Computed values

| Crystal | Space group | System | Theory | Theoretical band gap [eV] |
|---|---|---|---|---|
| TiOSe | F-43m, no. 216 | fixed ZrOSe cell | DFT-LDA | 0.00 |
| ZnSnBr6 | R-3, no. 148 | - | LDA (VWN) | 0.75 |